DFT results

DFT (LDA) gives AgCuAl (space group I4mm, #107) (at p = 16 GPa) a calculated band gap of 0.00 eV.